DFT results

transition-state theory on optB88-vdW//r2SCAN+rVV10 predicts that the reaction [C2H3O2]* + Hf(NMe2)4 → NMe2* + [C2H3O2]Hf(NMe2)3* (Hf(NMe2)4 = tetrakis(dimethylamido)hafnium) at a full inhibitor layer of acetic acid (bound by AcOH + OH* → C2H3O2* + H2O; 5.6 per nm²), less one molecule per cell, on OH-covered Cu2O(100) (5.6 bridging OH per nm²), a model for native Cu oxide (1.43 nm² supercell, gas pressure 10 Pa) (remark: not checked against measurements; from a constrained structure, not a true saddle; in the adsorbed product the ligand only bridges to the surface; other bonds change too; the product can fall back, so it assumes a further step that takes 1 s; the top lies beyond the product, and no barrier on the way was located; with estimated vibrations) has a log10 of the net turnover frequency in s⁻¹ at 350 °C, neglecting competing reactions of -19.1.